{"compound": "tetragonal (P42/nmc) phase of HfO2 doped with In on 6.25% of cation sites, with 1.56% of the O sites vacant for charge compensation", "system": "-2% biaxial strain relative to the polar phase's (111) plane, lowest-energy orientation for this phase, one Hf30In2O63 SQS cell", "method": "HSE06 on r2SCAN+rVV10 geometries", "remark": "not checked against measurements; the tetragonal cell is distorted, and is tetragonal only on average", "HOMO offset relative to the polar Pca2_1 film, with levels aligned at the anions [eV]": -0.11, "CBO with respect to the polar Pca21 film, aligned at the anions [eV]": 0.31}